Simulation summary

Crystal, Space group, Theory, Free-carrier plasma frequency [eV], rms electron group velocity at EF [×10⁵ m/s], Figure of merit ρ0λ [×10⁻¹⁶ Ω m²], Lowest free-carrier plasma energy [eV], Maximum Drude plasma frequency [eV], Electrical resistivity times electron mean free path (ρ·λ) for transport along the best axis [×10⁻¹⁶ Ω m²]
BaPd2H4, I41/a, DFT-r2SCAN, 2.42, 3.65, 32.9, 2.17, 2.53, 30.8
tetragonal La5Zn2Te, I4/mcm, DFT-r2SCAN, 2.16, 2.37, 27.7, 1.60, 2.97, 16.2
Tl3Pu2ZrS6, C2/m, r²SCAN+rVV10, 0.67, 1.03, 127, 0.26, 0.98, 64.1
orthorhombic MnNi5Pt2, Pbam, DFT-r2SCAN, 5.02, 3.86, 11.0, 4.63, 5.33, 9.46
hexagonal Gd3Mg3HgGa2, P-62m, DFT-r2SCAN, 2.03, 3.14, 39.9, 1.09, 3.17, 17.4
monoclinic Mg8IrPt2, C2/m, DFT-r2SCAN, 5.18, 7.37, 14.5, 4.43, 5.59, 12.5
rhombohedral Sc4Ni2CuAg, R-3m, DFT-r2SCAN, 5.20, 4.96, 9.39, 5.17, 5.25, 9.35
LaMg2PtAu, I4mm, DFT-r2SCAN, 4.81, 5.68, 12.9, 4.74, 4.95, 12.8